Calculated properties

formula, symmetry, functional, result
orthorhombic Ba3C, "Cmme, orthorhombic", DFT (r2SCAN), mass density 4.231 g cm⁻³; mean nearest-neighbour (NN) spacing 3.011 Å; cell parameter a 7.149 Å; cell parameter along the b axis 22.92 Å; lattice parameter c 4.063 Å; mean C-site bond distance (CN = 4) 2.693 Å
tetragonal NiPdFe, "I4mm, tetragonal", DFT (r2SCAN), mass density 9.703 g cm⁻³; mean nearest-neighbour (NN) spacing 2.532 Å; cell parameter a 2.659 Å; lattice parameter c 10.70 Å; min. NN distance for Pd 2.647 Å